Computed values

crystal  symmetry  case  theory  remark  result
In5P2AsSb2  F222  -  HSE  -  computed widest gap in the density of states around EF 0.347 eV; computed energy gap between occupied and unoccupied states 0.347 eV
Mg3CuAl3Ge2  P31m, No. 157  nickel substituting for germanium, substitution level 1/6  r²SCAN  -  substitution energy -0.2 eV
Ba3PtAs4  C2/m  Co substituting for Pt, 1 in 5  r²SCAN  doubtful  substitution energy 1.1 eV
Ti2CAs  R-3m  -  GGA-PBEsol  -  volume per atom 13 Å3/atom
Sr3Sn5  Cmcm, No. 63  -  optB88-vdW  -  density of electronic states g(E) within roughly 0.4 eV on either side of the Fermi level 0.416 states/eV per atom
Y2Pd4ZnSi3  P-4m2, No. 115  -  HSE  -  density of electronic states g(E) within roughly 0.4 eV on either side of the Fermi level 0.410 states/eV per atom
Sc4InGaN6  Pmm2, No. 25  neutral vacancy on the scandium sublattice (site 4 of 4), vs. pure elements, 24 atoms/cell  PET-OMat-S (machine-learned potential)  -  formation enthalpy 9.0 eV
CoPdNi2  P3m1  (11-20) surface, 5.1 Å film  GGA-PBEsol  -  magnetization M 0.9 Bohr magnetons per atom
Cd3HgZn4Te8  R3m  Ga substituting for Zn (site 2 of 4), 1 in 12  BEEF-vdW  doubtful: it includes the strain energy of another functional's geometry  substitution energy 0.8 eV
Al3N2As  P3m1, No. 156  neutral native aluminum interstitial, 48-atom host supercell  LDA  -  density of electronic states g(E) within roughly 0.4 eV on either side of the Fermi level 0.135 states/eV per atom
AgInSe2  R-3m, No. 166  arsenic substituting for silver, substitution level 1/13  GGA-PBEsol  -  density of electronic states g(E) within roughly 0.4 eV on either side of the Fermi level 0.252 states/eV per atom
Rh3Al  P4/mbm, No. 127  silver substituting for rhodium (12-fold site), substitution level 1/24  r²SCAN  -  density of electronic states g(E) within roughly 0.4 eV on either side of the Fermi level 0.784 states/eV per atom
Hf4ZrS4Se6  Cm, No. 8  isolated sheet, 1-layer  PET-OMat-S+D3(BJ) (machine-learned potential)  -  formation energy per atom -1.4 eV per atom
BaGeAs2  I-42d, No. 122  (110) facet, 10.5 Å slab  HSE  -  EA 2.9 eV
Pt3Pd13  Amm2, No. 38  neutral platinum-on-palladium antisite defect (site 7 of 7), 32-atom host supercell  r²SCAN  -  density of electronic states g(E) within roughly 0.4 eV on either side of the Fermi level 1.603 states/eV per atom
NbPd  -  thin (100)-oriented layer, ca. 9 Å thick, in the ordered crystal's own setting  v2-sregTM  -  vacuum work function 4.5 eV